DFT results

KCo(HCO₂)₃ [P6₃22, #182] was studied in r2SCAN+U, where its crystal density equals 2.13 g/cm^3.
Within r2SCAN+U, Sc₃VO₆ (scandium vanadium oxide) [R-3, #148] is found to have a crystal density of 4.07 g/cm^3.
Measurements on TiS2 (C6, P-3m1) find a density of 3.27 g/cm³. TiS₂ (titanium sulfide) [P6₃/mmc, #194] was studied in r2SCAN+rVV10 (remark: elastically unstable), where its crystal density equals 2.93 g/cm^3.
Within r2SCAN, Ti3C [Immm] is found to have a crystal density of 4.42 g/cm^3.
Within r2SCAN, Ag3PtF8 [C222] (remark: elastically unstable) is found to have a crystal density of 5.29 g/cm^3.
Within r2SCAN, the La-Zn compound La₈Zn [I4/mmm, #139] (remark: elastically unstable) is found to have a crystal density of 6.43 g/cm^3.
the Sc-Ni-Ga compound Sc₄NiGa [P2₁/m, #11] was studied in r2SCAN, where its crystal density equals 4.35 g/cm^3.
SrS3 [Aea2] was studied in r2SCAN+rVV10 (remark: elastically unstable), where its crystal density equals 3.11 g/cm^3.
Within r2SCAN, the Ta-Nb-Pd compound Ta₃Nb₃Pd₂ [C2/m, #12] is found to have a crystal density of 12.4 g/cm^3.
SrIrSb₂ (strontium iridium antimonide) [Cmcm, #63] was studied in r2SCAN+rVV10, where its crystal density equals 8.45 g/cm^3.
the U-Ir-Sn compound U₂Ir₂Sn [P4/mbm, #127] was studied in r2SCAN, where its crystal density equals 15.4 g/cm^3.
C₁₈H₁₅AgN₄O₄ [P-1, #2] was studied in r2SCAN+rVV10, where its crystal density equals 1.90 g/cm^3.